DFT results

| Crystal | Space group | Case | Functional | Remark | Result |
|---|---|---|---|---|---|
| Co2Mn2N | Cmmm, No. 65 | uniaxially strained by +1.5% along [100] | PET-OMat-S (machine-learned potential) | - | average volume per atom 10.2 Å³/atom |
| WVO4 | Pmn21 | - | rSCAN | doubtful: it includes the strain energy of another functional's geometry | formation enthalpy -2.41 eV atom⁻¹ |